r²SCAN+rVV10 gives the copper indium telluride Cu2InTe3 in Cc (remark: metallic, and in good metals electrons carry most of the heat) a bulk over shear modulus of 3.27, a longitudinal sound speed of 3.57 km/s, a transverse sound speed of 1.66 km/s, a mean sound speed of 1.87 km/s, a Debye temperature of 184 K and a minimum lattice thermal conductivity of 0.42 W/(m K).

r²SCAN+rVV10 predicts that the rubidium niobium chloride Rb2NbCl6 in I4/mmm has a bulk over shear modulus of 2.28, a longitudinal sound speed of 3.05 km/s, a transverse sound speed of 1.60 km/s, a mean sound speed of 1.79 km/s, a Debye temperature of 177 K and a minimum lattice thermal conductivity of 0.38 W/(m K).

r²SCAN gives ScAsO3 in C2/c a bulk over shear modulus of 1.79, a longitudinal sound speed of 5.96 km/s, a transverse sound speed of 3.37 km/s, a mean sound speed of 3.75 km/s, a Debye temperature of 467 K and a minimum lattice thermal conductivity of 1.2 W/(m K).

r²SCAN predicts that Cs3Mo2O6F3 in P63/mmc has a bulk over shear modulus of 2.03, a longitudinal sound speed of 2.99 km/s, a transverse sound speed of 1.63 km/s, a mean sound speed of 1.82 km/s, a Debye temperature of 202 K and a minimum lattice thermal conductivity of 0.48 W/(m K).

r²SCAN predicts that Ca2Pd2In3 in C2/m (remark: metallic, and in good metals electrons carry most of the heat) has a bulk over shear modulus of 2.19, a longitudinal sound speed of 3.99 km/s, a transverse sound speed of 2.13 km/s, a mean sound speed of 2.38 km/s, a Debye temperature of 249 K and a minimum lattice thermal conductivity of 0.57 W/(m K).

r²SCAN+rVV10 gives AsP3 in Cm a bulk over shear modulus of 1.51, a longitudinal sound speed of 4.38 km/s, a transverse sound speed of 2.60 km/s, a mean sound speed of 2.88 km/s, a Debye temperature of 312 K and a minimum lattice thermal conductivity of 0.71 W/(m K).

r²SCAN gives the hafnium zinc nitride Hf3Zn3N in Fd-3m (remark: metallic, and in good metals electrons carry most of the heat) a bulk over shear modulus of 1.58, a longitudinal sound speed of 4.87 km/s, a transverse sound speed of 2.86 km/s, a mean sound speed of 3.17 km/s, a Debye temperature of 380 K and a minimum lattice thermal conductivity of 0.96 W/(m K).

r²SCAN+U gives the calcium nickel manganese oxide Ca2NiMnO6 in P312 a bulk over shear modulus of 2.03, a longitudinal sound speed of 7.12 km/s, a transverse sound speed of 3.89 km/s, a mean sound speed of 4.33 km/s, a Debye temperature of 557 K and a minimum lattice thermal conductivity of 1.5 W/(m K).

r²SCAN predicts that Mg2SbSe in R-3m (remark: metallic, and in good metals electrons carry most of the heat) has a bulk over shear modulus of 3.43, a longitudinal sound speed of 4.19 km/s, a transverse sound speed of 1.92 km/s, a mean sound speed of 2.17 km/s, a Debye temperature of 227 K and a minimum lattice thermal conductivity of 0.56 W/(m K).

r²SCAN gives intermetallic Ca3Ag2Sn in P-3m1 (remark: metallic, and in good metals electrons carry most of the heat) a bulk over shear modulus of 1.69, a longitudinal sound speed of 3.95 km/s, a transverse sound speed of 2.27 km/s, a mean sound speed of 2.53 km/s, a Debye temperature of 254 K and a minimum lattice thermal conductivity of 0.54 W/(m K).

r²SCAN gives Sr6PtAu5 in Cmmm (remark: metallic, and in good metals electrons carry most of the heat) a bulk over shear modulus of 2.25, a longitudinal sound speed of 2.90 km/s, a transverse sound speed of 1.53 km/s, a mean sound speed of 1.71 km/s, a Debye temperature of 170 K and a minimum lattice thermal conductivity of 0.37 W/(m K).

r²SCAN predicts that intermetallic La3TaPd12 in P4/mmm (remark: metallic, and in good metals electrons carry most of the heat) has a bulk over shear modulus of 2.36, a longitudinal sound speed of 4.38 km/s, a transverse sound speed of 2.28 km/s, a mean sound speed of 2.55 km/s, a Debye temperature of 291 K and a minimum lattice thermal conductivity of 0.73 W/(m K).

r²SCAN+rVV10 predicts that C6H6CeNO8S in P-1 has a bulk over shear modulus of 2.18, a longitudinal sound speed of 4.93 km/s, a transverse sound speed of 2.63 km/s, a mean sound speed of 2.94 km/s, a Debye temperature of 401 K and a minimum lattice thermal conductivity of 1.2 W/(m K).

r²SCAN predicts that Mg2Au2In in P4/mbm (remark: metallic, and in good metals electrons carry most of the heat) has a bulk over shear modulus of 2.69, a longitudinal sound speed of 3.53 km/s, a transverse sound speed of 1.76 km/s, a mean sound speed of 1.97 km/s, a Debye temperature of 218 K and a minimum lattice thermal conductivity of 0.54 W/(m K).

r²SCAN gives intermetallic Ba2Zn3Sn in Fmmm (remark: metallic, and in good metals electrons carry most of the heat) a bulk over shear modulus of 1.78, a longitudinal sound speed of 3.38 km/s, a transverse sound speed of 1.91 km/s, a mean sound speed of 2.13 km/s, a Debye temperature of 204 K and a minimum lattice thermal conductivity of 0.41 W/(m K).

r²SCAN predicts that ilmenite-type ZnSnO3 in R-3 has a bulk over shear modulus of 3.55, a longitudinal sound speed of 5.88 km/s, a transverse sound speed of 2.66 km/s, a mean sound speed of 3.00 km/s, a Debye temperature of 397 K and a minimum lattice thermal conductivity of 1.2 W/(m K).